With r2SCAN meta-GGA, we obtain for AgGaTe2 (space group Ima2) a theoretical density of 5.793 g/cm^3, a mean nearest-neighbor separation of 2.653 Å, an a-axis lattice constant of 8.916 Å, a unit-cell edge length b of 8.916 Å and a c of 12.48 Å. When AgGaTe2 (chalcopyrite, I-42d) is measured, the density is 6.05 g/cm³ (X-ray).